Calculated properties

| Formula | System | Functional | Remark | Th_Ir–V_Ir pair migration barrier along [$\bar{1}$01] [eV] | Th_Ir–V_Ir pair migration barrier along [1$\bar{2}$1] [eV] |
|---|---|---|---|---|---|
| Th diffusion along the coincidence interface of Ir(111) with Ta-terminated WC-type TaN(0001) | matched at 16:13 surface cells, rotated by 13.9°, TaN strained by 2.7% and 2.7% | PBEsol | the same calculation in r2SCAN missed its lab check; an idealized interface | 2.76 | 2.76 |